Simulation summary

1. rhombohedral chromium tribromide, -1% biaxial strain in the (0001) plane: vdW-DF-C09 (remark: doubtful) mean electron mass 1.74 m_e